First-principles data

CdIn2GeAs4 (I-42m, no. 121), (110) face, outermost layer CdGeAs2, subsurface As, from the bulk band edges by DFT-HSE06 => conduction band minimum below the vacuum level 4.80 eV
Sr2ZnMoO6 (I4/m), (101) surface, ending in half a plane of Zn over O, from the bulk band edges by DFT-HSE06 => conduction band minimum below the vacuum level 2.36 eV
Ag4Bi2O5 (Pnna), (100) surface, ending in O over Ag, from the bulk band edges by DFT-HSE06 => conduction band minimum below the vacuum level 4.03 eV
spinel Yb2MgS4, (110) face, outermost layer YbS2, subsurface YbMgS2, from the bulk band edges by DFT-r2SCAN => conduction band minimum below the vacuum level 5.06 eV
LiBS2O8 (Pc, no. 7), (021) face, outermost layer 2 O (out of 3 O), subsurface half a plane of O and O, from the bulk band edges by DFT-HSE06 => conduction band minimum below the vacuum level 1.78 eV
Sr2WO5 (Pnma), (100) surface, ending in 2 O over Sr (out of SrW), O, W (out of SrW) and O, from the bulk band edges by DFT-r2SCAN => conduction band minimum below the vacuum level 2.34 eV
Cu2CdSiTeS3 (Cm, no. 8), (110) face, outermost layer half a plane of Cd, subsurface Te, from the bulk band edges by DFT-r2SCAN => conduction band minimum below the vacuum level 3.57 eV
Sr2ZrTe4 (Pbam), (010) surface, ending in Te over Zr, from the bulk band edges by r2SCAN+rVV10 => conduction band minimum below the vacuum level 4.86 eV
C12H12CdN12 (P-1, no. 2), (101) face, outermost layer half a plane of N, subsurface C, half a plane of N and C, from the bulk band edges by DFT-HSE06 => conduction band minimum below the vacuum level 1.46 eV
CuSiF6·4H2O (P21/c, no. 14), (010) face, outermost layer H, subsurface H and O, from the bulk band edges by DFT-HSE06 => conduction band minimum below the vacuum level 2.85 eV
1T-hafnium diselenide (P-3m1, no. 164), (0001) face, outermost layer Se, subsurface Hf, from the bulk band edges by r2SCAN+rVV10 => conduction band minimum below the vacuum level 5.08 eV
YSc3O6 (Ia-3), (110) surface, ending in ScO over O and Sc2O2, from the bulk band edges by DFT-r2SCAN => conduction band minimum below the vacuum level 1.66 eV
europium(II) borohydride (Pbcn, no. 60), (001) face, outermost layer H, subsurface H, from the bulk band edges by DFT-r2SCAN => conduction band minimum below the vacuum level 2.54 eV
CoF2 (P42/mnm), (100) surface, ending in F over Co, from the bulk band edges by r2SCAN+U => conduction band minimum below the vacuum level 3.86 eV
BiMoO4F (C2/m, no. 12), (001) face, outermost layer O, subsurface Mo, from the bulk band edges by DFT-HSE06 => conduction band minimum below the vacuum level 4.87 eV
SmBS3 (Pna21), (110) surface, ending in B over 2 S, from the bulk band edges by DFT-r2SCAN (remark: 4f levels left out) => conduction band minimum below the vacuum level 3.86 eV
sodium yttrium titanium oxide NaYTiO4 (Pbcm, no. 57), (011) face, outermost layer 2 O, subsurface Na2Y2Ti2O4, from the bulk band edges by DFT-HSE06 => conduction band minimum below the vacuum level 1.80 eV
BaTa2O6 (Pmma), (201) surface, ending in half a plane of O over TaO, from the bulk band edges by DFT-HSE06 => conduction band minimum below the vacuum level 3.39 eV
strontium calcium rhodium oxide Sr3CaRhO6 (R-3c, no. 167), (02-21) face, outermost layer O, subsurface SrCaO (out of SrCaO2) and O, from the bulk band edges by DFT-r2SCAN => conduction band minimum below the vacuum level 3.30 eV
Cs2KMoF6 (Fm-3m), (110) surface, ending in 2 F over Cs2KMoF2, from the bulk band edges by DFT-HSE06 => conduction band minimum below the vacuum level 0.57 eV
barium tin oxide BaSn3O4 (P-62c, no. 190), (11-20) face, outermost layer Sn, subsurface Sn and 2 O, from the bulk band edges by DFT-r2SCAN => conduction band minimum below the vacuum level 3.07 eV
La4Cu3MoO12 (P21/m), (100) surface, ending in O over Cu, MoO4 and 2 O, from the bulk band edges by DFT-r2SCAN => conduction band minimum below the vacuum level 5.31 eV
ordered GeSe0.5S0.5 (Pmc21, no. 26), (110) face, outermost layer SeS, subsurface Ge, from the bulk band edges by r2SCAN+rVV10 => conduction band minimum below the vacuum level 4.23 eV
Mg2ScTaO6 (R3), (11-20) surface, ending in O over O and O, from the bulk band edges by DFT-r2SCAN => conduction band minimum below the vacuum level 2.52 eV
trigonal selenium, (11-20) face, outermost layer 2 Se, subsurface Se, from the bulk band edges by r2SCAN+rVV10 => conduction band minimum below the vacuum level 4.10 eV [measured: Se (P3121): electron affinity 4.23 eV (298 K)]
intermetallic Nd3Au3Bi4 (I-43d, no. 220), (211) face, outermost layer Au, subsurface Bi, from the bulk band edges by DFT-HSE06 (remark: 4f levels left out) => conduction band minimum below the vacuum level 4.04 eV
C14H8AgN5 (C2/c, no. 15), (13-1) face, outermost layer NH, subsurface H, H, NH and 2 H, from the bulk band edges by DFT-HSE06 => conduction band minimum below the vacuum level 3.46 eV
copper selenophosphate (I-42m, no. 121), (001) face, outermost layer half a plane of Cu, subsurface 2 Se, from the bulk band edges by DFT-r2SCAN => conduction band minimum below the vacuum level 4.32 eV
cadmium zinc telluride CdZn2Te3 (Cc, no. 9), (33-1) face, outermost layer CdZn2Te3, subsurface CdZn2Te3, from the bulk band edges by DFT-HSE06 => conduction band minimum below the vacuum level 3.65 eV
half-Heusler ScNiBi, (100) face, outermost layer Ni, subsurface ScBi, from the bulk band edges by DFT-r2SCAN => conduction band minimum below the vacuum level 3.40 eV
In3AsP2 (Cc, no. 9), (101) face, outermost layer In3AsP2, subsurface In3AsP2, from the bulk band edges by r2SCAN+rVV10 => conduction band minimum below the vacuum level 4.55 eV
ordered Sr0.5Ca0.5N (C2/m, no. 12), (001) face, outermost layer Ca, subsurface N, from the bulk band edges by DFT-r2SCAN => conduction band minimum below the vacuum level 1.36 eV